Simulation summary

According to r²SCAN, cubic Ca3Co4As4 (No. 217) has a mean Bader basin volume (Ca) of 13.7 Å³, a mean Bader basin volume (Co) of 13.1 Å³ and a mean Bader basin volume (As) of 24.4 Å³.

According to r²SCAN, tetragonal LaPt2Au4 (No. 139) has a mean Bader basin volume (La) of 19.6 Å³, a mean Bader basin volume (Pt) of 18.5 Å³ and a mean Bader basin volume (Au) of 19.4 Å³.

At the r²SCAN level, orthorhombic BaCa2Ag (No. 63) shows a mean Bader basin volume (Ba) of 39.4 Å³, a mean Bader basin volume (Ca) of 29.7 Å³ and a mean Bader basin volume (Ag) of 57.5 Å³.

At the r²SCAN level, YbGaAl (P63/mmc) shows a mean Bader basin volume (Yb) of 16.7 Å³, a mean Bader basin volume (Ga) of 28.5 Å³ and a mean Bader basin volume (Al) of 15.9 Å³.

According to r²SCAN, hexagonal Ba2Ca3Al3Ge4 (No. 189) has a mean Bader basin volume (Ba) of 30.2 Å³, a mean Bader basin volume (Ca) of 16.0 Å³, a mean Bader basin volume (Al) of 18.9 Å³ and a mean Bader basin volume (Ge) of 41.4 Å³.

According to r²SCAN, monoclinic Sr13Al6Si8O (No. 12) has a mean Bader basin volume (Sr) of 21.5 Å³, a mean Bader basin volume (Al) of 20.1 Å³, a mean Bader basin volume (Si) of 46.8 Å³ and a mean Bader basin volume (O) of 16.7 Å³.

At the r²SCAN level, tetragonal Ag3Au4 (No. 139) shows a mean Bader basin volume (Ag) of 16.0 Å³ and a mean Bader basin volume (Au) of 18.8 Å³.

According to r²SCAN, hexagonal FeWN2 (No. 194) has a mean Bader basin volume (Fe) of 8.9 Å³, a mean Bader basin volume (W) of 10.5 Å³ and a mean Bader basin volume (N) of 9.9 Å³.

At the r²SCAN level, monoclinic Zr2Ir2Ga (No. 15) shows a mean Bader basin volume (Zr) of 13.8 Å³, a mean Bader basin volume (Ir) of 22.7 Å³ and a mean Bader basin volume (Ga) of 15.6 Å³.

At the r2SCAN+rVV10 level, YCoB (P4/nmm) shows a mean Bader basin volume (Y) of 21.5 Å³, a mean Bader basin volume (Co) of 11.1 Å³ and a mean Bader basin volume (B) of 14.2 Å³.

At the r2SCAN+rVV10 level, TlSrTeI (R3m) shows a mean Bader basin volume (Tl) of 36.8 Å³, a mean Bader basin volume (Sr) of 20.6 Å³, a mean Bader basin volume (Te) of 49.1 Å³ and a mean Bader basin volume (I) of 53.8 Å³.

According to r²SCAN, monoclinic TlAlP4O12 (No. 12) has a mean Bader basin volume (Tl) of 29.4 Å³, a mean Bader basin volume (Al) of 3.1 Å³, a mean Bader basin volume (P) of 2.8 Å³ and a mean Bader basin volume (O) of 16.0 Å³.